Calculated properties

- RaMgPH in P3m1, no. 156, biaxial ε∥ = +1%, (0001) plane: HSE06 (remark: without LO-TO splitting) highest phonon wavenumber at q = 0 (without LO–TO splitting) 1007 cm⁻¹
- B4PAsSb2 in R3m, no. 160, uniaxial [11-20] strain of +1%, laterally clamped: PET-OMAD-S+D3(BJ) (machine-learned potential) (remark: without LO-TO splitting) highest phonon wavenumber at q = 0 (without LO–TO splitting) 769 cm⁻¹
- Hf2Pd3Ag in P4mm, no. 99: r2SCAN (remark: without LO-TO splitting) highest phonon wavenumber at q = 0 (without LO–TO splitting) 186 cm⁻¹
- HgCd3S2Te2 in P3m1, no. 156, fixed HgZn3S2Te2 cell: PBEsol (remark: without LO-TO splitting) highest phonon wavenumber at q = 0 (without LO–TO splitting) 334 cm⁻¹